compound	system	functional	remark	bulk-to-segregation-site energy difference for the solute, substitutional in bulk NiAl as reference (negative = exothermic segregation) [eV]
Ru substituting for Ni at the Σ3 (112)[1-10] symmetric tilt grain boundary in NiAl with the CsCl structure	substituting on the most open Ni site, one solute atom per 0.80 nm²	r²SCAN	not checked against measurements	-0.11